InGaZnO4 in a low-density amorphous state at 4.75 g/cm³, Ga atom (bonded to 4 O; 3.38 Å from the defect) at an O vacancy holding one H (charge +1; as H on metal; the missing O was bonded to 1 In, 1 Ga and 1 Zn; nearest metals In at 2.0 Å, Zn at 2.0 Å, Ga at 3.4 Å, In at 3.6 Å and Zn at 4.1 Å)
functional: HSE06 on r2SCAN geometries
remark: such values missed their lab check; a learned potential made the glass
⁷¹Ga QCC (C_Q): -27.2 MHz